Calculated properties

Calculations on tetragonal manganese monoxide (MnO) (space group I-4m2) (start: HSE06) with spin-polarised G0W0@HSE06 yield a HSE06+G0W0 offset of the lowest empty d level above the conduction band minimum of 2.98 eV.